Computed values

[optB88-vdW//r2SCAN+rVV10] non-crystalline Si3N4 with 4.3 surface NH2 and 4.3 surface NH per square nanometer, reaction [C5H7O2]* + MoO2Cl2 → Cl* + [C5H7O2]MoO2Cl at a full inhibitor layer of acetylacetone (enol) (bound by Hacac + NH2* → C5H7O2* + NH3; 3.4 per nm²), less one molecule per cell,, 1.16 nm² cell (remark: not checked against measurements; its edge-sharing tetrahedra may be unusually reactive; one patch of a glass that a learned potential made; the slab has a lower form): apparent barrier (transition state vs. separated reactants) = 1.52 eV, transition-state energy relative to the adsorbed state = 2.58 eV, reaction energy with the products still adsorbed, referenced to the separated reactants = -0.17 eV, ΔEr for non-interacting reactants going to non-interacting products = 0.18 eV
[r2SCAN+rVV10] a-SiO2 slab with 4.1 surface OH per nm², reaction O-H* + Ru(PhEt)(Et-chd) → O-Ru(PhEt)(Et-chd·H)* (Ru(PhEt)(Et-chd) = (1-ethyl-1,4-cyclohexadiene)(ethylbenzene)ruthenium) at a full inhibitor layer of acetic acid (bound by AcOH + OH* → C2H3O2* + H2O; 3.4 per nm²), less one molecule per cell,, 1.45 nm² cell (remark: not checked against measurements; a spectator ligand has slipped on or left its metal; an unconfirmed saddle; one patch of a glass that a learned potential made; the slab has a lower form): apparent barrier (transition state vs. separated reactants) = 0.91 eV, shift of the transition-state energy by the inhibitor, inhibited less uninhibited surface, each at its best site = 1.71 eV
[optB88-vdW//r2SCAN+rVV10] bare ruthenium(0001), reaction HfCp(OMe)3 → C8H13HfO3* + H* (by C-H scission; HfCp(OMe)3 = (cyclopentadienyl)trimethoxohafnium) at a full inhibitor layer of acetylacetone (enol) (bound by Hacac → C5H7O2* + ½ H2; 2.5 per nm²), 1.57 nm² cell (remark: not checked against measurements; the inhibitors move aside, over an unknown barrier): apparent barrier (transition state vs. separated reactants) = 0.27 eV, transition-state energy relative to the adsorbed state = 1.31 eV, shift of the transition-state energy by the inhibitor, inhibited less uninhibited surface, each at its best site = 2.09 eV, reaction energy with the products still adsorbed, referenced to the separated reactants = -0.08 eV
[rev-vdW-DF2//r2SCAN+rVV10] bare W(110), reaction Mo(CO)6 → Mo(CO)5* + CO* at a full inhibitor layer of 1,3-dimethylimidazol-2-ylidene (bound by IMe → C5H7N2* + ½ H2; 3.4 per nm²), 1.48 nm² cell (remark: not checked against measurements; other bonds change too; the top may be a constrained point on the way into the layer): apparent barrier (transition state vs. separated reactants) = -0.40 eV, shift of the transition-state energy by the inhibitor, inhibited less uninhibited surface, each at its best site = 4.44 eV